DFT results

Au$_{2}$P$_{7}$ [No. 12] was studied in r²SCAN, where its compression modulus equals 70 GPa.
Cr3FeIr12 [P4/mmm] was studied in r²SCAN, where its electron occupation of the 3d subshell per chromium atom equals 5.0, its centroid of the occupied Cr 3d PDOS (E$_{F}$ = 0) equals -2.48 eV, its electron occupation of the 3d subshell per iron atom equals 6.5, its centroid of the occupied Fe 3d PDOS (E$_{F}$ = 0) equals -3.56 eV, its electron occupation of the 5d subshell per iridium atom equals 7.9 and its centroid of the occupied Ir 5d PDOS (E$_{F}$ = 0) equals -3.68 eV.
Within HSE06, ordered Cs$_{0.5}$Rb$_{1.5}$OsO$_{4}$ [No. 164] is found to have a computed band gap of 2.5 eV.
Within r²SCAN+rVV10, C22H32CdN12O10 [P-1] is found to have an electron occupation of the 2p subshell per nitrogen atom of 3.3, a N 2p-band center vs. VBM (occupied states) of -4.39 eV, an electron occupation of the 1s subshell per hydrogen atom of 0.6 and a H 1s-band center vs. VBM (occupied states) of -5.94 eV.